First-principles data

Formula; Space group; Theory; Remark; Result
Si₂H₂Cl₄; P2₁/c; r2SCAN+rVV10; without LO-TO splitting; highest Γ-point phonon frequency 2275 cm-1
MnNi₅; P-62m; HSE06; -; "mean density of states in a window of roughly ±0.2 eV centred on E_F 0.365 states/eV per atom; spin polarisation of the electronic states near the Fermi level -35.20 %; maximum atom-resolved spin moment 4.036 μ_B"